Crystal; Space group; Case; Theory; Calculated band gap [eV]
In2Te5; Cmc21; sheet, 2 layers; HSE06@PBE; 1.41
trigonal MgZnSSe(11-20) slab; P3m1; t_film = 8.1 Å; LDA; 2.40